Calculated properties

Formula & Space group & Method & Remark & Result \\
\hline
CaNiN & P4$_2$/mmc & DFT-HSE06 & without LO-TO splitting & highest Γ-point phonon frequency 854 1/cm \\
SrLaPd$_6$Au$_4$ & Immm & MACE-MPA-0 (machine-learned potential) & - & formation energy per atom -0.55 eV/atom \\
Cd$_3$Cu$_2$ZnO$_6$ & C2 & DFT-PBEsol & - & average DOS within approximately ±0.4 eV of the Fermi level 0.502 states/eV per atom; spin polarization near the Fermi level -34.81 %; maximum site-projected spin moment 0.509 Bohr magnetons \\
LiCaN & P4$_2$/mmc & DFT-r2SCAN & - & CBM effective mass 0.30 m_0 \\